Simulation summary

| Compound | Symmetry | Case | Functional | Remark | Result | experiment |
|---|---|---|---|---|---|---|
| trigonal SrLaIr | P3m1 | Gd incorporated on the La sublattice (GdLa), 1 out of 9 | mBEEF | - | N(E) within ~0.4 eV of EF 0.491 states/eV per atom; spin polarization ratio near the Fermi energy 3.08 %; total magnetization of the cell 7.505 μ_B; largest single-site spin moment (m_max) 6.959 μ_B | - |
| orthorhombic LuFeO₃(001) | - | thickness t = 10.1 Å | DFT-r2SCAN | - | calculated band-gap energy 0.54 eV | bulk LuFeO3 (orthorhombic perovskite, Pnma): optical gap 2.06 eV (powder, direct-transition Tauc fit, UV-vis absorbance) |
| trigonal CaMg₅P₄(112̄0) | P3̄m1 | thickness t = 8.4 Å | DFT-HSE06 | - | calculated band-gap energy 1.98 eV | - |
| tetragonal ordered Sc₀.₆₂₅Al₀.₃₇₅N | P4̄ | P incorporated on the N sublattice (PN) (next to 2 Al and 2 Sc), 1 out of 16 | DFT-HSE06 | - | calculated widest band gap in the vicinity of the Fermi level 2.965 eV; calculated E_LUMO − E_HOMO 2.965 eV | - |
| hexagonal CaNi₂Ga(112̄0) | P6₃/mmc | thickness t = 10.2 Å | r²SCAN+rVV10 | doubtful | N(E) within ~0.2 eV of EF 0.745 states/eV per atom | - |
| rhombohedral Ta₅Ga₂C₃ | R3̄m | - | DFT-r2SCAN | - | a 3.096 Å; lattice parameter c 48.87 Å | - |
| trigonal ordered GaTe₀.₅S₀.₅ | P3̄m1 | 2D sheet, 2 monolayers | r²SCAN+D3(BJ) | - | ionization energy 5.53 eV | - |
| cubic LaPt(110) | Fm3̄m | thickness t = 8.4 Å | rev-vdW-DF2 | - | N(E) within ~0.2 eV of EF 0.656 states/eV per atom | - |
| orthorhombic Rb₃Li₃ZnCd₂S₆ | F222 | - | DFT-HSE06 | - | mass per unit volume 3.536 g/cc; mean distance to the closest neighbouring atom 2.673 Å; a 5.852 Å; lattice constant b 13.87 Å; lattice parameter c 17.58 Å; average distance between Cd and its 4 nearest neighbours 2.551 Å | - |
| BaCaPt2Ga2 | P-3m1 | neutral Ca-on-Ga antisite, 24-atom cell | DFT-PBEsol | - | N(E) within ~0.4 eV of EF 0.595 states/eV per atom | - |
| trigonal ordered SnS₀.₅Se₁.₅ | P3m1 | neutral Sn antisite on the S site (SnS) (site 1 of 2), 36-atom cell, chemical potentials of the pure elements | r²SCAN+D3(BJ)-ATM | - | E_form 1.96 eV | - |
| tetragonal MnPtCu₂(100) | I4/mmm | thickness t = 3.7 Å | DFT-r2SCAN | - | mean distance to the closest neighbouring atom 2.546 Å; geometric slab thickness excluding atomic radii 2.249 Å; min. internuclear distance 2.538 Å | - |
| tetragonal Sr₃Mn₂O₇ | I4/mmm | neutral missing Mn atom (VMn), simulation box of 48 atoms | CAM-B3LYP | not the ground state | calculated E_LUMO − E_HOMO 3.268 eV; total magnetization of the cell 17 μ_B; largest single-site spin moment (m_max) 2.805 μ_B | - |
| triclinic Cs₃CuF₆ | P1̄ | neutral missing F atom (VF) (site 3 of 3), simulation box of 30 atoms | r²SCAN+D4 | - | calculated widest band gap in the vicinity of the Fermi level 2.546 eV; calculated E_LUMO − E_HOMO 0.221 eV | - |
| tetragonal Mn₂Fe₅Al(100) | I4/mmm | thickness t = 9.7 Å | DFT-PBEsol | - | magnetic moment per atom 1.42 μ_B/atom | - |
| BaMg2AuAg | I4mm | (100) surface, 8.9 Å film | DFT-r2SCAN | - | surface energy σ 0.73 J m-2 | - |
| trigonal Zr₃Se₂Te₄ | P3̄m1 | Ta incorporated on the Zr sublattice (TaZr) (next to 6 Te), 1 out of 12 | r²SCAN+D3(BJ) | - | substitution energy E_sub 2.04 eV | - |
| hexagonal Co₃Si | P6₃/mmc | - | r²SCAN-L | - | N(E) within ~0.4 eV of EF 1.248 states/eV per atom | - |
| Sc3PtGa5 | P-62m | - | DFT-HSE06 | - | N(E) within ~0.2 eV of EF 0.184 states/eV per atom | - |
| orthorhombic Mg₅Sc₃ | Cmmm | - | vdW-DF2 | - | N(E) within ~0.4 eV of EF 0.925 states/eV per atom | - |
| monoclinic TaNbSn₃S₇Se₃ | Cm | - | r²SCAN+D3(BJ) | - | average distance between Nb and its 6 nearest neighbours 2.535 Å; average distance between Ta and its 6 nearest neighbours 2.500 Å | - |
| K2Na2CuPdS4 | Cm | - | DFT-r2SCAN | - | formation energy from the elements -0.95 eV per atom | - |
| trigonal ordered Mg₀.₅Hg₀.₂₅Zn₀.₂₅Te | P3m1 | - | DFT-r2SCAN | - | calculated widest band gap in the vicinity of the Fermi level 0.948 eV; calculated E_LUMO − E_HOMO 0.948 eV | - |
| orthorhombic Y₃RhPd₂InSn₂(110) | Amm2 | thickness t = 3.6 Å | DFT-HSE06 | - | calculated band-gap energy 0.00 eV | - |